Calculated properties

[PW6B95-D3(BJ)//ωB97X-D3(BJ)] exchange reaction TaI₅(g) + TiCl₄(g) → TaClI₄(g) + TiCl₃I(g) (remark: not checked against measurements): H(TS) − ΣH(isolated starting reactants) at 298 K for step 2 of 2 on the singlet path = -31.6 kJ mol⁻¹
[PW6B95-D3(BJ)//ωB97X-D3(BJ)] the gas-phase ligand exchange WO(CH3)3F + Al(CH3)3 → WO(CH3)4 + Al(CH3)2F (remark: not checked against measurements; a lower saddle may exist): H(TS) − ΣH(isolated starting reactants) at 298 K for step 2 of 2 on the singlet path = -21.9 kJ mol⁻¹